| Crystal | Space group | Case | Method | Remark | Result |
|---|---|---|---|---|---|
| Mo3Si | Pm-3n | dissolved Li, rich limits set by the pure elements or spontaneous vacancies, ignoring other compounds | RPBE on r2SCAN geometries | not checked against measurements | equilibrium activation energy for diffusion by the interstitial mechanism, relative to its most stable site (Mo-rich limit) 4.70 eV; equilibrium activation energy for diffusion by the interstitial mechanism, relative to its most stable site (Si-rich limit) 4.73 eV |
| silicon (space group Fd-3m) substitutionally doped with oxygen to 7.7×10²⁰ atoms/cm³ (1.56 atomic percent) | - | host at its undoped r2SCAN lattice constants, regularly spaced neutral dopants with local mm2 symmetry, without spin-orbit effects | TASK on r2SCAN geometries | not checked against measurements | electron–dopant coupling strength (RMS matrix element × cell volume, Δk = 0.58 Å⁻¹, 0.04 eV from the CB edge) 23 eV Å³ |
| hydroxylated hexagonal La2O3(0001), with 10.0 OH per nm² | - | C atom (in C2H6AlO; bonded to 3 H and C) of the adsorbed product of the step O-AlEt2* + H2O → O-AlEt(OH)* + C2H6 (earlier: AlEt3 monomer binds at O-H and loses Et as C2H6), coverage 0.83 per nm² | HSE06 ΔSCF on r2SCAN+rVV10 geometries | not checked against measurements; one of several forms of this termination; the surface is metastable, as it has a lower form; the product may have lower forms; a little less sure, as it converged slowly | C 1s CLS (zero at C attached to 3 H and C in gas-phase AlEt3) -1.26 eV |
| gas-phase dissociative ionization of the ScCl3–tetrahydrofuran complex to ScCl3⁺, free neutral THF and 2 electrons | - | thf: tetrahydrofuran | B2GP-PLYP-D3(BJ)//ωB97X-D3(BJ) | not checked against measurements | 0 K thermochemical limit for the reaction 12.73 eV |